Simulation summary

Compound & Symmetry & Method & Calculated smallest direct gap [eV] \\
\hline
Na1 Se2 Y1 & R-3m, no. 166 & HSE06@PBE & 3.808 \\